Calculated properties

Compound; Case; Theory; Remark; E_CBM - E(+/-) [eV]; (+1/-1) charge transition level below the conduction band minimum, after any downhill hop in each charge state [eV]
hydrogen-occupied oxygen vacancy (one H) in amorphous Ga2O3; per-site values, averaged; HISS; "a learned potential made the glass; not checked against measurements"; 0.30; 0.24